DFT results

Within r2SCAN, Pb_{Ge} in CuAl2-type FeGe2 (1 out of 16) is found to have an energy of substitution of 1.05 eV.